Simulation summary

Task: estimate the PBEsol result for copper aluminum sulfide in P6_3/mmc.
Answer: lowest optical phonon at the zone centre (negative if imaginary) 23.92 cm⁻¹, mean electronic relative permittivity 7.130 and long-wavelength refractive index (mean over directions) 2.670
Measurements on CuAlS2 (chalcopyrite, I-42d) find a refractive index of 2.4.

Task: estimate the PBEsol result for Ti3WCN in Imm2.
Answer: lowest optical phonon at the zone centre (negative if imaginary) 164.6 cm⁻¹, electron-phonon coupling constant λ 0.324 and electrons' mean free path at 300 K 5.241 nm

Task: estimate the PBEsol result for Zr2InAl in P4/mmm.
Answer: lowest optical phonon at the zone centre (negative if imaginary) 102.6 cm⁻¹

Q: What does PBEsol give for VTaSi in P4/nmm?
A: The lowest optical phonon at the zone centre (negative if imaginary) is 112.6 cm⁻¹.

Q: What does r2SCAN give for SrLiSb in P-6m2 (same cell size and shape as SrLiBi)?
A: The lowest optical phonon at the zone centre (negative if imaginary) is 76.66 cm⁻¹.

Task: estimate the rVV10 result for Mo3STe5 in P3m1.
Answer: lowest optical phonon at the zone centre (negative if imaginary) 12.02 cm⁻¹

Q: What does PBEsol give for Rb2Cs2ThO4 in C2/m?
A: The lowest optical phonon at the zone centre (negative if imaginary) is 48.59 cm⁻¹, the mean electronic relative permittivity is 3.750 and the long-wavelength refractive index (mean over directions) is 1.936.

Q: What does r2SCAN give for CdHgZnSe3 in P3m1?
A: The lowest optical phonon at the zone centre (negative if imaginary) is 22.19 cm⁻¹, the mean lattice thermal conductivity at 300 K is 1.350 W/(m K), the lattice thermal conductivity across the c axis at 300 K is 1.501 W/(m K), the lattice thermal conductivity along the c axis at 300 K is 1.046 W/(m K) and the mean lattice thermal conductivity at 300 K with a single isotope of each element is 1.361 W/(m K).